DFT results

Task: estimate the DD-RSH-CAM result for Fe in an interstitial position (Fe$_{i}$) in rhombohedral Bi$_{2}$Se$_{3}$ (remark: this charge state isn't settled).
Answer: distance from the Fe atom to its nearest neighbour, Se (charge +2) 2.70 Å